Calculated properties

compound, space group, case, theory, remark, result
"the aqueous conversion of [Mn(C2O4)(H2O)4] (octahedral, sextet, ligand bound by 2 carboxyl O) to [Mn(C2O4)(H2O)3] (trigonal bipyramidal, sextet, ligand bound by 2 carboxyl O)", -, "balanced by liquid water; ligand, in any protonation state: oxalate", PBE0-D3(BJ)/SMD//B3LYP-D4 with no outer waters, not checked against measurements, ΔG⦵ at 25 °C 8.5 kJ mol⁻¹
NdInO3, Pnma, -, LDA, -, ε(0) (at 0 K) 20.9
bare W(110), -, "reaction [C2H3O2]* + Ta(NMe2)5 → NMe2* + [C2H3O2]Ta(NMe2)4* (Ta(NMe2)5 = pentakis(dimethylamido)tantalum) at a full inhibitor layer of acetic acid (bound by AcOH → C2H3O2* + ½ H2; 7.4 per nm²), 1.48 nm² cell, gas at 10 Pa", transition-state theory on r2SCAN+rVV10, "not checked against measurements; a surface atom is drawn up, over an unknown barrier; from a constrained structure, not a true saddle; the final products' energy is unknown; with estimated vibrations", "log10(net TOF / s⁻¹) at 150 °C, without competing reactions -93.8; log10(net TOF / s⁻¹) at 250 °C, without competing reactions -77.1; log10(net TOF / s⁻¹) at 350 °C, without competing reactions -65.7"
"Ag–Lu pair (neutral atoms, isolated)", -, "lowest electronic state found, classical scattering by the repulsive part of the potential, Ag striking Lu at rest, by laboratory energy", scalar-relativistic r2SCAN, not checked against measurements, cross-section for nuclear stopping at an energy of 162 eV 380 eV Å²; cross-section for nuclear stopping at an energy of 485 eV 748 eV Å²; cross-section for nuclear stopping at an energy of 1617 eV 1470 eV Å²; cross-section for nuclear stopping at an energy of 4850 eV 2510 eV Å²